Calculated properties

Crystal  System  Functional  Remark  Result
free-standing (011) slab of monoclinic (P21/c) ZrO2 with 8 cation layers  surface loading of 2 H2O for every 38 Å² of each face  r2SCAN+rVV10  this method missed its lab check  surface energy (mean of both faces, relative to the crystal and free H2O at 0 K) 0.26 J/m²; energy change from the bare film (per H2O taken up, negative if favorable) -1.821 eV
bilayer of a-SiO2 on top of a-InGaZnO4  Zn atom (bonded to 4 O at 1.92 to 2.07 Å; 2.4 Å from the defect's centre; 6.1 Å into the amorphous InGaZnO4 from the interface) at an O vacancy with added H (charge +3; 6.3 Å into the amorphous InGaZnO4 from the interface) in a stack  HSE06 ΔSCF  atoms' shifts narrowly missed their lab check; one small model of the interface; includes a wider rearrangement of the stack; atoms move off their sites; the passivant doesn't stay bonded at the defect  core-level Zn 2p binding-energy shift (relative to the mean line inside the amorphous InGaZnO4 without the defect) 0.62 eV
second transition state in the aqueous cleavage of the Si-N bond of Si(NHSiH3)3-NH2 (a cluster model of silicon nitride) by H3PO4 with H3O⁺  3 further explicit waters, etchant at 1 mol/L, its parts already together, associative path; at this point: H transfer  ωB97M-V/SMD//B3LYP-D4  -  Si-N Wiberg bond order (bond to the leaving group) 0.42; intrinsic atomic orbital charge on the central Si 1.70 e; intrinsic atomic orbital charge on the leaving N -0.76 e
CH2C(CH)CH2(ads) → CH2C(C)CH2(ads) + H(ads) on the Ru(10-11) surface  -  harmonic transition-state theory on optB88-vdW//rev-vdW-DF2  the same calculation in rev-vdW-DF2 missed its lab check on barriers  log10 of the forward rate constant in s⁻¹ (200 °C) 10.5; log10 of the forward rate constant in s⁻¹ (300 °C) 11.0; log10 of the forward rate constant in s⁻¹ (400 °C) 11.3; log10 of the backward rate constant in s⁻¹ (300 °C, per site at unit coverages) 6.1